PET-OMat-S (machine-learned potential) gives the (100) surface of SrZn2Sn2 [P21/m] (18.7 Å film) an E_surf of 0.48 J/m2.
HISS predicts that the (11-20) surface of Zr2Ni3Sn2 [R3m] (4.3 Å film) (remark: doubtful: it includes the strain energy of another functional's geometry) has an E_surf of 1.88 J/m2.
r²SCAN predicts that the (100) surface of BaPb2F5I [P4/nmm] (12.0 Å film) (remark: doubtful: it includes the strain energy of another functional's geometry) has an E_surf of 0.53 J/m2.
HSE predicts that a (010) slab of Pb3S2Te3Zn2 [Cm, No. 8] (4.1 Å thin film) has an E_surf of 0.17 J/m2.
r²SCAN+rVV10 predicts that a (100) slab of BiO8V2Y [I-4m2, No. 119] (10.8 Å thin film) has an E_surf of 0.65 J/m2.
r²SCAN gives a (110) slab of Mo3TaTi2 [P4mm, No. 99] (6.7 Å thin film) an E_surf of 2.47 J/m2.
HSE predicts that a (010) slab of MoSiZr [Pnma, No. 62] (7.0 Å thin film) (remark: doubtful: it includes the strain energy of another functional's geometry) has an E_surf of 2.70 J/m2.
DFT-LDA predicts that a (100) slab of BaPRu [P4/nmm, No. 129] (4.0 Å thin film) (remark: doubtful: it includes the strain energy of another functional's geometry) has an E_surf of 1.11 J/m2.
r²SCAN predicts that a (001) slab of O4TiV [C2/m, No. 12] (12.3 Å thin film) has an E_surf of 0.79 J/m2.
vdW-DF3-opt2 gives the (101) surface of Sc3CuAl2 [P4/mmm] (15.3 Å film) (remark: doubtful: it includes the strain energy of another functional's geometry) an E_surf of 1.73 J/m2.
GGA-PBEsol gives the (010) surface of CaO2 [Pna21] (5.4 Å film) an E_surf of 1.37 J/m2.
r²SCAN gives a (110) slab of AuCu [Pm-3m, No. 221] (10.8 Å thin film) an E_surf of 1.15 J/m2.
DFT-LDA predicts that the (010) surface of Bi2InS4I [C2/m] (7.9 Å film) (remark: doubtful: it includes the strain energy of another functional's geometry) has an E_surf of 0.48 J/m2.
r²SCAN predicts that a (10-11) slab of HNi2 [P-3m1, No. 164] (9.6 Å thin film) has an E_surf of 1.68 J/m2.
r²SCAN+SOC predicts that a (001) slab of Ag8Al [I4/mmm, No. 139] (8.1 Å thin film) (remark: doubtful: it includes the strain energy of another functional's geometry) has an E_surf of 1.08 J/m2.
vdW-DF3-opt2 predicts that a (11-20) slab of C2Y3 [R-3m, No. 166] (3.6 Å thin film) (remark: doubtful: it includes the strain energy of another functional's geometry) has an E_surf of 1.29 J/m2.